Task: estimate the PBE+D3(BJ) result for Mo3WS5Se3 [Pm] (+4.5% shear strain between [010] and [001]).
Answer: lowest optical phonon at the zone centre (negative if imaginary) 25.89 cm⁻¹

Task: estimate the PBE result for CuPt-ordered In0.5Ga0.5As [R3m].
Answer: lowest optical phonon at the zone centre (negative if imaginary) 48.78 cm⁻¹

Task: estimate the LDA result for a 2D form of calcium chloride (+1.5% uniaxial strain in its plane, at right angles to a shortest lattice vector) (remark: doubtful).
Answer: mean electron effective mass 0.94 m_e

Task: estimate the GLLB-SC result for TiZrSr2O6 [Pmm2] (at 8 GPa) (remark: doubtful).
Answer: hole mass (harmonic mean over directions) 1.565 m_e

Task: estimate the PBEsol result for VNbC2 [R-3m].
Answer: density of states within about 0.2 eV of the Fermi level 0.445 states/eV per atom and mean Fermi velocity 4.716 10⁵ m/s

Task: estimate the r²SCAN result for VPbH8 [Amm2] (remark: not the ground state; doubtful: it includes the strain energy of another functional's geometry).
Answer: formation energy 0.3 eV/atom

Q: What does PET-MAD-S 1.6 (machine-learned potential) give for a 2D form of arsenic(III) iodide (remark: without LO-TO splitting)?
A: The highest zone-center phonon frequency is 199 cm-1.

Q: What does PET-OMat-S (machine-learned potential) give for NiTaSi [F-43m]?
A: The longitudinal speed of sound in a polycrystal is 5.371 km/s, the transverse speed of sound in a polycrystal is 2.574 km/s and the elastic Debye temperature is 348.8 K.

Task: estimate the MS2 result for Bi2Cd [I4122] (remark: doubtful).
Answer: density of states within about 0.2 eV of the Fermi level 0.123 states/eV per atom

Q: What does PBE give for Cd7S2Se5 [R3m]?
A: The volume is 29 Å³/atom.

Task: estimate the PBE result for lead metaniobate [R3] (+1% biaxial strain in the (0001) plane) (remark: doubtful).
Answer: mean electron effective mass 5.66 m_e

Q: What does r²SCAN give for Ti2ZrHfN4 [Cm] (+3% uniaxial strain along [010], other dimensions held)?
A: The density of states within about 0.2 eV of the Fermi level is 0.407 states/eV per atom.